DFT results

The (010) facet of Sr5CaO6 (No. 12) (5.4 Å slab) was studied in LDA, where its EA equals 2.06 eV.
Within GGA-PBEsol, v_{Nb}^{0} (site 2 of 4) in Nb4WCr3N4 (No. 99) (simulation box of 48 atoms) is found to have a density of states within about 0.4 eV of the Fermi energy of 0.430 states/eV per atom.
Within HSE06+D3(BJ), a neutral Hf vacancy in HfTiSe3Te (Pm) (24-atom cell) (remark: doubtful: the cell, or its vacuum, may be too small for this result) is found to have a density of states within about 0.4 eV of the Fermi energy of 0.243 states/eV per atom.
The (111) facet of L12 TbTl3 (5.4 Å slab) was studied in r²SCAN (remark: not the ground state), where its net magnetic moment μ equals 1.46 μB per atom.
RbKIn2Sb2H2 (No. 6) was studied in HSE06, where its enthalpy of mixing ΔH_mix from the R3m end members KInSbH and RbInSbH equals 0.452 meV/atom.
The (001) facet of LaAu4 (No. 139) (7.2 Å slab) was studied in HISS, where its electron work function equals 3.72 eV.
Within r²SCAN+rVV10, MgLa2Ni4Sb3 (No. 115) is found to have a density of states within about 0.4 eV of the Fermi energy of 0.555 states/eV per atom.
Within HSE06, Mn2Ge (I4/mmm) (remark: doubtful: it includes the strain energy of another functional's geometry) is found to have a formation energy from the elements of -0.02 eV/atom.
Within HSE06, CsBiSTe (R3m) is found to have a V/N of 35.5 Å³ per atom.
The (11-20) surface of CsRbZn2P2 (P-3m1) (4.1 Å film) was studied in HLE16, where its ionization potential equals 3.33 eV.
The (11-20) facet of Ti4SnC2P (No. 187) (4.7 Å slab) was studied in r²SCAN+D3(BJ)-ATM, where its density of states within about 0.2 eV of the Fermi energy equals 0.594 states/eV per atom.
A neutral Au-on-Ga antisite in ScAuGa (P63/mmc) (36-atom cell) was studied in BEEF-vdW, where its density of states within about 0.4 eV of the Fermi energy equals 0.576 states/eV per atom.
The (10-10) facet of MgScGa (No. 194) (12.3 Å slab) was studied in HSE12s, where its electron work function equals 3.94 eV.
Within LDA, Cr_{Ni}^{0} in NiCr2Te4 (No. 141) (simulation box of 28 atoms) is found to have a density of states within about 0.4 eV of the Fermi energy of 0.519 states/eV per atom, a spin polarization near the Fermi level of 28.74 %, a net spin magnetic moment per cell of 24.87 Bohr magnetons and a maximum local spin moment of 3.868 Bohr magnetons.
Within HSE06, InAl4As3Sb2 (No. 5) is found to have a calculated Eg of 1.82 eV.
The (001) facet of Pd2In (No. 62) (16.5 Å slab) was studied in r²SCAN, where its calculated Eg equals 0.00 eV.
Within r²SCAN+SOC, the (110) facet of ScPtGaAl (No. 36) (11.5 Å slab) is found to have an electron work function of 3.40 eV.
Within HSE06, Al5P2Sb3 (No. 44) is found to have a cell parameter a of 4.159 Å, a length of lattice vector b of 20.91 Å, a cell length c of 5.847 Å, a density of 3.671 g/cc, an average distance from each atom to its closest neighbor of 2.482 Å and a shortest nearest-neighbor distance of 2.387 Å.
Within SevenNet-0 (machine-learned potential), v_{Mo}^{0} in Mo2P3 (No. 187) (P-rich case, periodic cell with 35 atoms) is found to have a ΔEf of 0.10 eV.
V_{Cr}^{0} in Zr2Ti2CrN5 (No. 139) (50-atom simulation cell, with respect to the elemental phases) was studied in HSE06 (remark: doubtful: it includes the strain energy of another functional's geometry), where its ΔEf equals -0.31 eV.
Within HLE17, the (001) facet of TaCuGe (No. 62) (14.7 Å slab) is found to have a calculated Eg of 0.00 eV.
Within HISS, HfZrTi6Mn4 (I4/mmm) is found to have a calculated Eg of 0.00 eV.
The (100) facet of K2CaSn2S4 (No. 12) (19.5 Å slab) was studied in PET-OMAD-S (machine-learned potential), where its surface energy σ equals 0.33 J/m^2.
Within HSE06, the (010) facet of InGa4As4Sb (No. 8) (6.2 Å slab) is found to have a calculated Eg^dir of 1.190 eV.